Task: estimate the PBE0-D3(BJ)/SMD//B3LYP-D4 result for Ti–O scission in TiO2 by NH2OH(aq) (attacking atom: O, cluster model: Ti(OH)3-OTi(OH)3) (3 further explicit waters, etchant at 1 mol/L, direct path with no adduct) (remark: this method missed its lab check; rough, as its top isn't a saddle; a lower path may exist; the metal has fewer neighbors than in many solids, so may react far more easily than its film; the metal may hold too few waters; ωB97M-V's barriers on metals are below measured ones; forms with a further bridge, which can be much lower, were left out).
Answer: Gibbs energy barrier at 25 °C (largest rise from the reactants or any minimum reached first, even off the path) 37.5 kJ/mol and log10 of the Eyring rate per bond in s⁻¹ (25 °C, 1 mol/L of etchant) 6.2